Relaxed structures from a DFT study of the gas-phase abstraction Ru(cymene)(tmm) + F → Ru(cyclo[C(C(CH3)2)CHCHC(CH3)CHCH])(tmm) + HF; cymene: p-cymene, tmm: trimethylenemethane

They can include metastable forms and fragments. Learned potentials proposed many of the starting structures.

The reactants' complex (14 C, 1 F, 20 H and 1 Ru atoms, doublet), relaxed in ωB97X-D3(BJ):
36
pbc="F F F"
Ru -0.071 0.335 -1.171
C 0.183 1.384 -2.987
H 1.245 1.593 -3.143
H -0.507 2.212 -3.177
C -0.307 0.041 -3.156
C -1.629 -0.093 -2.612
H -2.342 0.721 -2.782
H -2.065 -1.096 -2.546
C 0.552 -1.011 -2.687
H 1.634 -0.923 -2.824
H 0.148 -2.026 -2.639
C -2.93 1.874 -0.245
H -3.575 1.182 -0.803
H -3.516 2.284 0.594
H -2.658 2.708 -0.909
C -1.7 1.176 0.274
C -1.646 -0.24 0.414
H -2.492 -0.845 0.086
C -0.525 -0.868 0.992
H -0.505 -1.958 1.052
C 0.543 -0.111 1.523
C 1.753 -0.795 2.13
H 2.488 -0.002 2.341
C 1.39 -1.48 3.455
H 0.96 -0.765 4.175
H 2.285 -1.932 3.912
H 0.654 -2.285 3.297
C 2.397 -1.771 1.136
H 1.733 -2.629 0.935
H 3.336 -2.17 1.55
H 2.604 -1.254 0.187
C 0.482 1.283 1.405
H 1.33 1.883 1.74
C -0.584 1.912 0.733
H -0.576 2.998 0.609
F 1.912 0.666 -0.863
